formula; symmetry; system; functional; surface energy σ [J/m2]
MnNiO7P2; C2; (20-1) slab, O-terminated, with O, a half layer of NiMnP2O2 and O beneath; r2SCAN+U; 0.93